Formula, Space group, Case, Functional, Remark, Result
Mg4Zn3O7, Imm2, +1% biaxial strain in the (010) plane, PBE, -, mean atomic volume 10 Å3/atom
PrMnPb2, "P-62m, no. 189", -, PBE, -, lattice parameter a 12.67 Å; c-axis lattice parameter 4.900 Å
calcite-type nickel(II) carbonate, -, uniaxial strain ε = -1% along [11-20], PBEsol, -, computed bandgap energy 1.4 eV
Sc3GaC, "Pm-3m, no. 221", -, PBE, -, ΔEf -0.7 eV atom⁻¹
TaNbO5, "Pmm2, no. 25", sheared by +2.4% between the [100] and [010] axes, PBEsol, -, strain energy Es 0.510 meV/atom; τ_shear 0.485 GPa
InAlO3, "P63/mmc, no. 194", -, HSE06@PBE, -, computed Eg^dir 4.382 eV
SnS, -, sheet, PBE+SOC, -, computed bandgap energy 1.4 eV
MnP-type chromium monophosphide, "Pnma, no. 62", under biaxial strain of +1.5% in the (001) plane, r2SCAN, -, density of states N(E) averaged over approximately EF ± 0.2 eV 0.737 states/eV per atom; strain energy Es 6.176 meV/atom; average in-plane stress (tensile positive) 5.446 GPa
Pt2CuAl5, "Pm, no. 6", under biaxial strain of +1.5% in the (010) plane, r2SCAN, -, density of states N(E) averaged over approximately EF ± 0.2 eV 0.283 states/eV per atom; strain energy Es 1.896 meV/atom; average in-plane stress (tensile positive) 1.502 GPa
wurtzite AlSb, P63mc, -, PBE, -, elastic stiffness c33 104.5 GPa; elastic stiffness c44 23.02 GPa
PbGeSiO6, "P2, no. 3", -, r2SCAN0, -, computed Eg^dir 4.089 eV
Y2InAs3, P-6m2, -, PBE, doubtful: it includes the strain energy of another functional's geometry, ΔEf -0.9 eV atom⁻¹